{"formula": "monoclinic SnPb5SeTe3S2", "sg": "Pm, No. 6", "xc": "HSE06", "mean nearest-neighbour (NN) distance of tellurium for a coordination number of 6 [Å]": 3.200, "mean nearest-neighbour (NN) distance of sulfur for a coordination number of 6 [Å]": 3.179}
{"formula": "BaMg2PtAu", "sg": "Fmm2", "xc": "r²SCAN", "N(E) within ~0.4 eV of EF [states/eV per atom]": 0.405}
{"formula": "orthorhombic NaH3O2", "sg": "Pbca, No. 61", "xc": "rVV10", "remark": "doubtful: it relaxed to a cell whose proportions differ from the given one's by over 8%", "volume [A^3/atom]": 9.0}
{"formula": "tetragonal calcium copper arsenide CaCu2As2(1 0 0)", "sg": "P4/nmm, No. 129", "case": "thickness t = 8.2 Å", "xc": "LDA", "N(E) within ~0.2 eV of EF [states/eV per atom]": 0.518}
{"formula": "orthorhombic potassium manganese fluoride", "sg": "Pnma, No. 62", "xc": "HSE06", "remark": "not the ground state; doubtful: two programs disagree under PBEsol", "theoretical largest spacing between adjacent energy levels near the Fermi level [eV]": 3.919, "theoretical HOMO-LUMO gap [eV]": 3.919}
{"formula": "monoclinic ordered GeSe0.5Te0.5", "sg": "Cm, No. 8", "case": "As_Te (site 2 of 2), doped with 25% arsenic", "xc": "PBEsol", "remark": "doubtful: it relaxed to a cell whose proportions differ from the given one's by over 8%", "theoretical HOMO-LUMO gap [eV]": 0.000}
{"formula": "orthorhombic silver tricyanomethanide", "sg": "Ima2, No. 46", "case": "isolated sheet, layer number N = 1", "xc": "r2SCAN+D4", "electron band mass [m_e]": 2.92}
{"formula": "CaZnO2", "sg": "Pmmn", "xc": "r2SCAN+rVV10", "electron band mass [m_e]": 0.33}